Calculated properties

| compound | space group | functional | remark | E_f [eV atom⁻¹] |
|---|---|---|---|---|
| Ga2InCd3P3Se3 | Cm, monoclinic | DFT-PBEsol | - | -0.40 |
| Li4SrSb2 | R-3m | DFT-r2SCAN | - | -0.92 |
| niobium palladium silicide (NbPdSi) | Pnma, orthorhombic | PET-OMAD-S (machine-learned potential) | - | -0.77 |
| CsKSe | R-3m | r2SCAN+D4 | - | -1.26 |
| GaLiSSe | Cm, monoclinic | r2SCAN+D3(BJ) | doubtful: it includes the strain energy of another functional's geometry | -1.02 |
| Y2CSe | P6_3/mmc, hexagonal | r2SCAN+D3(BJ)-ATM+SOC | - | -1.47 |
| Fe-Pt-Al-Ga compound Fe4Pt4AlGa | P2/m, monoclinic | optB86b-vdW | doubtful: it includes the strain energy of another functional's geometry | -0.34 |
| molybdenum vanadium ruthenium carbide (MoVRuC) | P-3m1, trigonal | DFT-r2SCAN | - | -0.22 |
| niobium vanadium cobalt antimonide (NbVCo2Sb2) | P-4m2, tetragonal | DFT-r2SCAN | - | -0.25 |
| tantalum titanium carbide (Ta3TiC2) | Pm, monoclinic | SCAN | doubtful: it includes the strain energy of another functional's geometry | -0.66 |
| potassium calcium scandium fluoride (KCaScF6) | P-6, hexagonal | RPA@r2SCAN | - | -3.87 |
| beryllium magnesium zinc telluride (BeMgZn2Te4) | P-42m, tetragonal | PET-OMat-S (machine-learned potential) | - | -0.52 |
| AlGeTe3 | P-31m, trigonal | SCAN | doubtful: it includes the strain energy of another functional's geometry | -0.27 |
| Ca2NiPtIn4 | Amm2 | optB88-vdW | doubtful: it includes the strain energy of another functional's geometry | -0.57 |
| In-Zn-Sn compound In3Zn2Sn | P4/mmm, tetragonal | SOGGA | - | 0.08 |
| PbRaSO6 | P312, trigonal | r2SCAN+rVV10 | - | -1.51 |
| In5NP4 | R3m, rhombohedral | DFT-PBEsol | - | -0.06 |
| Sr4H5F3 | P-43m, cubic | DFT-r2SCAN | - | -1.99 |
| TiNbAl4 | Amm2 | MS-PBEl | - | -0.40 |
| Cs2Cd2SnTe4 | C2/m | DFT-PBEsol | - | -0.65 |
| MgCd2Se2Te | P3m1, trigonal | r2SCAN-L | doubtful: it includes the strain energy of another functional's geometry | -0.82 |
| Cu2TiSTe2 | C2/m | PET-OMat-S (machine-learned potential) | - | -0.53 |
| CdHgTe2 | Pmm2 | DFT-HSE06 | - | -0.44 |
| calcium indium titanium oxide (CaIn2TiO6) | R3, rhombohedral | r2SCAN+D3(BJ)-ATM | doubtful: it includes the strain energy of another functional's geometry | -2.59 |